DFT results

SrIrSi3 in I4mm by r2SCAN meta-GGA → dNN(Ir–Si) 2.39 Å, dNN(Sr–Si) 3.17 Å
hydroboracite (CaMgB6O8(OH)6·3H2O) by r2SCAN meta-GGA → dNN(H–O) 0.97 Å, dNN(B–O) 1.37 Å, dNN(Mg–O) 2.02 Å, dNN(Ca–O) 2.34 Å
KBaI2Br in Cmcm by r2SCAN+rVV10 → dNN(Ba–Br) 3.18 Å, dNN(K–Br) 3.29 Å, dNN(Ba–I) 3.43 Å
FeTa in #221 by r2SCAN meta-GGA → dNN(Ta–Fe) 2.65 Å
In4Au3Ca2Si2 in #65 by r2SCAN meta-GGA → dNN(Au–Si) 2.39 Å, dNN(Au–In) 2.81 Å, dNN(Ca–Si) 3.19 Å
C7H6BFO3 in #2 by r2SCAN+rVV10 → dNN(H–O) 0.98 Å, dNN(C–H) 1.08 Å, dNN(C–O) 1.23 Å, dNN(C–F) 1.35 Å, dNN(B–O) 1.36 Å, nearest-neighbour C–C distance 1.38 Å
Ca2MnAu4Ga3 in P-4m2 by r2SCAN meta-GGA → dNN(Au–Ga) 2.50 Å, dNN(Mn–Au) 2.65 Å, dNN(Ca–Ga) 3.30 Å
Ga7Mg2 in #162 by r2SCAN meta-GGA → nearest-neighbour Ga–Ga distance 2.65 Å, dNN(Mg–Ga) 2.84 Å
In2Pd9Ta in #123 by r2SCAN meta-GGA → nearest-neighbour Pd–Pd distance 2.74 Å, dNN(Ta–Pd) 2.74 Å, dNN(Pd–In) 2.80 Å
GaCuSc2 in #225 by r2SCAN meta-GGA → dNN(Sc–Cu) 2.85 Å, dNN(Sc–Ga) 2.85 Å
Eu3SnI8 in R-3m by r2SCAN+rVV10 → dNN(Sn–I) 3.20 Å, dNN(Eu–I) 3.23 Å
KCr(CO3)(PO4) in P21 by r2SCAN+U → dNN(C–O) 1.22 Å, dNN(P–O) 1.52 Å, dNN(Cr–O) 1.86 Å, dNN(K–O) 2.77 Å
C18H14N2 in #4 by r2SCAN+rVV10 → dNN(H–N) 1.01 Å, dNN(C–H) 1.08 Å, dNN(C–N) 1.33 Å, nearest-neighbour C–C distance 1.38 Å
Y4PdBi in P21/m by r2SCAN meta-GGA → dNN(Y–Pd) 2.73 Å, dNN(Y–Bi) 3.17 Å
Sn3TiCa4Si4O20 in #2 by r2SCAN meta-GGA → dNN(Si–O) 1.63 Å, dNN(Ti–O) 1.86 Å, dNN(Sn–O) 1.95 Å, dNN(Ca–O) 2.22 Å
Zr2MnZn6 in P-3m1 by r2SCAN meta-GGA → dNN(Mn–Zn) 2.50 Å, dNN(Zr–Zn) 2.95 Å